{"formula": "SrPd2SnSb", "sg": "P4/nmm", "xc": "r²SCAN", "density of states at the Fermi level with spin-orbit coupling [per eV per atom]": 0.46}
{"formula": "InPt4Sc5", "sg": "P4/mmm", "xc": "r²SCAN", "average Bader volume of Sc [Å³]": 10.7, "average Bader volume of Pt [Å³]": 25.9, "average Bader volume of In [Å³]": 30.3}
{"formula": "CuLiCs2Cl6", "sg": "I4/mmm", "xc": "r2SCAN+rVV10", "CBM effective mass [m_0]": 6.40}
{"formula": "Ba4FeRe2O12", "sg": "C2/m", "xc": "r2SCAN+U shifted to the HSE06 gap", "n_b(589 nm)": 1.90, "n(589 nm) at 13° from c": 2.05, "refractive index at 589 nm in a direction 33° from the a axis": 2.49}
{"formula": "C4H7I2NS2", "sg": "Cc", "xc": "r2SCAN+rVV10", "bulk modulus B [GPa]": 12}
{"formula": "La8PTe4S3", "sg": "R-3m", "xc": "r2SCAN+rVV10", "elastic stiffness constant C11 [GPa]": 118, "elastic stiffness constant C12 [GPa]": 36.6, "elastic stiffness constant C13 [GPa]": 53.8, "elastic stiffness constant C33 [GPa]": 106, "elastic stiffness constant C44 [GPa]": 56.6, "elastic stiffness constant C14 [GPa]": -24.9}
{"formula": "CH3N5", "sg": "P212121", "xc": "r2SCAN+rVV10", "hole effective mass along b [m_0]": 7.7, "effective hole mass along the crystallographic c axis [m_0]": 12, "a-axis hole effective mass [m_0]": 21}
{"formula": "CoHfSi", "sg": "Pnma", "xc": "r²SCAN", "density of states at the Fermi level with spin-orbit coupling [per eV per atom]": 0.41, "cohesive energy with SOC [eV atom⁻¹]": 5.91}
{"formula": "La3Zn2Ga4", "sg": "C2/m", "xc": "r²SCAN", "elastic stiffness constant C11 [GPa]": 105, "elastic stiffness constant C12 [GPa]": 53.9, "elastic stiffness constant C13 [GPa]": 25.8, "elastic stiffness constant C22 [GPa]": 122, "elastic stiffness constant C23 [GPa]": 48.5, "elastic stiffness constant C33 [GPa]": 124}
{"formula": "RhCuLa2O6", "sg": "R-3", "xc": "r²SCAN", "m_e* in the ab plane [m_0]": 4.2, "m_e*[001] [m_0]": 4.9}
{"formula": "GaIn2Mg6", "sg": "P-62m", "xc": "r²SCAN", "calculated bandgap energy [eV]": 0.00}
{"formula": "VLi3S4", "sg": "P-43m", "xc": "r2SCAN+rVV10", "shortest V–S bond length [Å]": 2.15, "shortest Li–S bond length [Å]": 2.44}